r²SCAN shifted to the HSE06 gap predicts that CsF₅Tl₂Zn in I4/mcm has a RI at 589 nm (polarization ⊥ c) of 1.80 and a refractive index for 589 nm light polarised parallel to the c-axis of 1.77. r²SCAN+U predicts that F₁₅TiZr₃ in C2/c has an electron effective mass m_n* (density of states) of 5.4 m₀, an effective conduction band density of states (300 K) of 3.2e+20 per cm³, a CB1–CB2 separation within the CBM spin channel of 0.00 eV, an exchange splitting between the conduction band minima of the two spin channels of 0.22 eV, an effective mass (holes) of 30 m₀ and a m_dh* of 15 m₀. r²SCAN+rVV10 gives Cl₃Li in P2₁/m an effective mass of electrons in the layer plane of 3.2 m₀, an electron effective mass m_n* (density of states) of 6.7 m₀, an effective conduction band density of states (300 K) of 4.3e+20 per cm³, an energy separation between the two lowest conduction bands of 0.80 eV, an effective mass (holes) of 2.9 m₀ and an in-plane m_h* of 2.1 m₀. r²SCAN + spin-orbit coupling predicts that Mn₂PPt₈ in P4/mmm has a magnetocrystalline anisotropy energy per unit volume of -0.71 MJ/m³, a magnetocrystalline anisotropy (MCA) of -0.37 meV per magnetic atom and a magnetization due to electron spin of 0.67 T. r²SCAN+U+rVV10 predicts that TlCuCoCl4 in I-4 has a site-resolved magnetic moment (Cu) of 0.05 Bohr magnetons, a site-resolved magnetic moment (Co) of 2.57 Bohr magnetons and a site-resolved magnetic moment (Cl) of 0.05 Bohr magnetons. DFT (r2SCAN) predicts that Sc2Cu2Al in P4/mbm has a dip position in the reflection spectrum of 630 nm and a minimum reflectance of the dip of 51 %. r²SCAN+rVV10 shifted to the HSE06 gap predicts that CuGdSeSrTe₂ in Cmcm has a long-wavelength refractive index of 2.85, an ε_∞ of 8.11, an index of refraction at 589 nm of 3.22, a Δn (long-wavelength limit) of 0.058, a birefringence (λ = 589 nm) of 0.215 and a photon energy at which the direct absorption coefficient reaches 1 μm⁻¹ of 1.70 eV. r²SCAN shifted to the HSE06 gap + spin-orbit coupling gives Pb4IF7 in Cmcm an index of refraction along a at a wavelength of 589 nm of 2.15, a b-axis refractive index at 589 nm of 2.09 and a refractive index for 589 nm light polarised parallel to the c-axis of 2.17. r²SCAN+rVV10 shifted to the HSE06 gap gives Cu3SeI in P1 a calculated absorption onset energy minus bandgap of 0.03 eV, a photon energy at which the direct absorption coefficient reaches 10 μm⁻¹ of 2.93 eV, an absorption coefficient at 589 nm from direct transitions of 4.4 per μm and a photovoltaic efficiency limit of a 0.5 μm film from direct optical transitions of 30.7 %. DFT (r2SCAN) gives suanite (B₂Mg₂O₅) a r2SCAN band gap without spin-orbit coupling of 6.11 eV. DFT (r2SCAN) gives Ti6Ni2N in C2/m a ratio of absorption cross-section to particle volume for a small sphere suspended in water at wavelengths of 400 to 700 nm of 14 μm²/μm³ and a ratio of absorption cross-section to particle volume for a small sphere suspended in water at wavelengths of 700 to 1350 nm of 4.3 μm²/μm³. DFT (r2SCAN) predicts that Au6In2Sn in C2/m has a formation enthalpy of -0.12 eV/atom. DFT (r2SCAN) gives Hf5FeZn4 in P4/mmm a plasma frequency of 2.66 eV, a Fermi velocity v_F (rms) of 3.49 ×10⁵ m/s, a product of resistivity and mean free path of 26.8 ×10⁻¹⁶ Ω m², a lowest plasma frequency ω_p of 1.61 eV, a maximum plasma frequency of 3.05 eV and a ρλ product along the best axis of 21.4 ×10⁻¹⁶ Ω m². DFT (r2SCAN) gives AgCdF₆Sr in C2 a minimum silver–fluorine bond distance d_min of 2.12 Å, a minimum cadmium–fluorine bond distance d_min of 2.16 Å and a minimum strontium–fluorine bond distance d_min of 2.38 Å. DFT (r2SCAN) predicts that Au₅Ba₂Ga₄ in Fmmm has a Ga quadrupolar coupling constant C_Q (absolute value) of 19.4 MHz and a frequency of the uppermost Ga NQR line of 10.9 MHz. DFT (r2SCAN) predicts that In₂Ni₃Sr in P6/mmm has a real part of the dielectric function at 633 nm of -5.5 and an imaginary relative permittivity (2nk) at 633 nm of 8.4. DFT (r2SCAN) predicts that TaRuRhIn in F-43m has a real part of the dielectric function at 633 nm of 19 and an imaginary relative permittivity (2nk) at 633 nm of 21. DFT (r2SCAN) gives Sc3IrAu2 in P4/mmm a minimum scandium–iridium bond distance d_min of 2.81 Å and a minimum scandium–gold bond distance d_min of 2.91 Å. DFT (r2SCAN) predicts that Au₃In₄K in P4/mmm has an avg. Bader charge (K) of 0.77 e, an avg. Bader charge (Au) of -0.94 e and an avg. Bader charge (In) of 0.51 e. DFT (r2SCAN) gives AlBa₂Cu₂F₁₂ in P-1 a principal EFG component V_zz at the Ba site of -2.60 ×10²¹ V/m², an asymmetry parameter η of the Ba EFG tensor of 0.90, a Ba quadrupolar coupling constant C_Q (absolute value) of 14.9 MHz, a frequency of the uppermost Ba NQR line of 8.37 MHz, a principal EFG component V_zz at the Cu site of 7.67 ×10²¹ V/m² and an asymmetry parameter η of the Cu EFG tensor of 0.25. DFT (r2SCAN) gives AgMg₃Rh₂Y₃ in P-62m a formation enthalpy of -0.52 eV/atom. DFT (r2SCAN) predicts that anosovite-type N₅Ta₃ has a ⟨V_Bader⟩(Ta) of 10.0 Å3 and a ⟨V_Bader⟩(N) of 14.4 Å3. r²SCAN+rVV10 gives C6H18I4N2Pb in P21/c a shear modulus of 7.1 GPa, an elastic modulus (E) of 18.3 GPa, a ν of 0.29, a theoretical density of 3.30 g cm⁻³, an inverse volume compressibility of 14.3 GPa and a universal anisotropy factor A_U of 0.71. DFT (r2SCAN) predicts that Ge₂PdSr in Cmcm has an unscreened Drude plasma energy of 4.89 eV, a lowest principal unscreened plasma frequency of 3.20 eV, a first (lowest) plasmon energy of 12.80 eV, a plasmonic quality factor −ε_1/ε_2 at 633 nm of 0.22, a solar absorptivity of the opaque material of 43 % and a luminous transmittance T_lum for a 10 nm thin film of 42 %. DFT (r2SCAN) gives La₃MgSn₁₂ in P4/mmm an interband contribution to ε_2 at 0.5 eV of 119, an interband contribution to ε_2 at 0.75 eV of 93, an interband contribution to ε_2 at 1 eV of 69, an interband contribution to ε_2 at 1.25 eV of 47, an interband contribution to ε_2 at 1.5 eV of 33 and an interband contribution to ε_2 at 2 eV of 20. r²SCAN+rVV10 predicts that BaPdScSe₃ in P2₁/m has a real part of the dielectric function at 633 nm of 8.4 and an imaginary relative permittivity (2nk) at 633 nm of 2.0. DFT (r2SCAN) predicts that As₂CuF₁₂O₄Se₂ in C2 has a C44 of 9.1 GPa, a C55 of 13.6 GPa, a C66 of 9.3 GPa, a C15 of -1.8 GPa, a C25 of 1.7 GPa and a C35 of 0.4 GPa. r²SCAN+rVV10 predicts that Co2Se2ICl in Pmm2 has a principal EFG component V_zz at the I site of -39.8 ×10²¹ V/m², an asymmetry parameter η of the I EFG tensor of 0.04, an I quadrupolar coupling constant C_Q (absolute value) of 662 MHz, a frequency of the uppermost I NQR line of 199 MHz, a principal EFG component V_zz at the Cl site of -12.5 ×10²¹ V/m² and an asymmetry parameter η of the Cl EFG tensor of 0.40. DFT (r2SCAN) gives Mg4Ag2Zn in R-3m a reflectivity (450 nm) of 83 %, a reflectivity (550 nm) of 82 %, a reflectivity (633 nm) of 74 % and a reflectivity (650 nm) of 72 %. DFT (r2SCAN) gives Ga₂HfIr₃ in P4/mmm a reflectivity (450 nm) of 46 %, a reflectivity (550 nm) of 49 %, a reflectivity (633 nm) of 46 % and a reflectivity (650 nm) of 45 %. DFT (r2SCAN) gives CrFe₃Hf₂ in R-3m a principal EFG component V_zz at the Hf site of 4.42 ×10²¹ V/m², an asymmetry parameter η of the Hf EFG tensor of 0.00, a Hf quadrupolar coupling constant C_Q (absolute value) of 360 MHz, a frequency of the uppermost Hf NQR line of 77.1 MHz, a principal EFG component V_zz at the Cr site of -0.73 ×10²¹ V/m² and an asymmetry parameter η of the Cr EFG tensor of 0.00. DFT (r2SCAN) predicts that Rh2IrAl8 in Cm has a ratio of absorption cross-section to particle volume for a small sphere suspended in water at wavelengths of 400 to 700 nm of 16 μm²/μm³ and a ratio of absorption cross-section to particle volume for a small sphere suspended in water at wavelengths of 700 to 1350 nm of 6.5 μm²/μm³.